[r2SCAN] Ba₂GaIrN (P4/mmm), O atom occupying a N lattice site, doped with 25% oxygen (remark: doubtful: the cells may differ in a second way, such as a distortion that only some of them made, so their differences needn't come from the stated change): lattice constant a = 5.875 Å, unit-cell parameter c = 3.765 Å, relative change in volume per atom = 0.597 %
[HSE06] In3GaAl4As8 (Pm): lattice constant a = 8.252 Å, lattice parameter b = 4.126 Å, unit-cell parameter c = 12.38 Å, β (conventional cell) = 109.4 °
[r²SCAN+D3(BJ)] montroydite (mercuric oxide), Bi atom occupying a Hg lattice site, doped with 25% bismuth: lattice constant a = 7.127 Å, lattice parameter b = 4.694 Å, unit-cell parameter c = 3.766 Å
[r2SCAN] AlCo₄Y (P-6m2), Ni atom occupying a Co lattice site (6-fold site), on 1 of 24 sublattice sites: lattice constant a = 5.030 Å, unit-cell parameter c = 3.903 Å, avg. dopant–NN distance (6 neighbors) = 2.431 Å, relative change in volume per atom = -0.076 %
[r2SCAN] AgCa₂In₅ (I4/mmm): lattice constant a = 6.510 Å, unit-cell parameter c = 9.326 Å
[r2SCAN] Zr2Pd9Zn (P4/mmm), Ta substituting for Zr, 1 in 4: lattice constant a = 3.964 Å, unit-cell parameter c = 11.76 Å, avg. dopant–NN distance (12 neighbors) = 2.775 Å, relative change in volume per atom = -0.871 %
[r2SCAN] ordered ZnS₀.₇₅Te₀.₂₅ (P-4m2), Cd atom occupying a Zn lattice site (next to 4 S), on 1 of 16 sublattice sites: lattice constant a = 3.980 Å, unit-cell parameter c = 11.10 Å, avg. dopant–NN distance (4 neighbors) = 2.523 Å, relative change in volume per atom = 1.619 %
[r2SCAN] BaInSb (Pnma), Ge substituting for Sb, 1 in 8: lattice constant a = 8.385 Å, lattice parameter b = 5.170 Å, unit-cell parameter c = 10.08 Å, avg. dopant–NN distance (2 neighbors) = 2.740 Å, relative change in volume per atom = -1.827 %
[r2SCAN] BaNb4O6 (P4/mmm): lattice constant a = 4.192 Å, unit-cell parameter c = 8.216 Å; vs observed: a = 4.182, c = 8.213 Å (X-ray diffraction)
[r2SCAN] ordered In₀.₅Ga₀.₅P₀.₂₅Sb₀.₇₅ (Cm): lattice constant a = 7.573 Å, lattice parameter b = 4.372 Å, unit-cell parameter c = 28.79 Å
[r2SCAN] CaCuO₂ (P4/mmm), Hf atom occupying a Ca lattice site, on 1 of 8 sublattice sites: lattice constant a = 3.857 Å, unit-cell parameter c = 3.116 Å, avg. dopant–NN distance (8 neighbors) = 2.261 Å, relative change in volume per atom = -0.313 %
[HSE06+D3] TiPtSe4 (C2/m): lattice constant a = 24.69 Å, lattice parameter b = 3.601 Å, unit-cell parameter c = 5.972 Å, ρ = 7.157 g/cm³, average nearest-neighbor distance = 2.463 Å, β (conventional cell) = 102.4 °
[r2SCAN] B₆Co₂₁Ga₂ (Fm-3m), P atom occupying a B lattice site, on 1 of 6 sublattice sites: lattice constant a = 10.49 Å, avg. dopant–NN distance (8 neighbors) = 2.162 Å, relative change in volume per atom = 2.678 %
[r2SCAN] AgAu₉Mn₂ (P4/mmm) (remark: not the ground state): lattice constant a = 4.096 Å, unit-cell parameter c = 12.32 Å
[r2SCAN] CoAl (P3m1): lattice constant a = 2.685 Å, unit-cell parameter c = 12.12 Å, ρ = 5.655 g/cm³, average nearest-neighbor distance = 2.466 Å, minimum interatomic distance = 2.441 Å; vs observed: CoAl (B2, Pm-3m): density 6.14 g/cm³ (from lattice parameters)
[r2SCAN] B₂GeMg₂Rh₅ (P4/mbm), Ga atom occupying a Ge lattice site, on 1 of 4 sublattice sites: lattice constant a = 9.330 Å, unit-cell parameter c = 2.909 Å, avg. dopant–NN distance (8 neighbors) = 2.570 Å, relative change in volume per atom = -0.005 %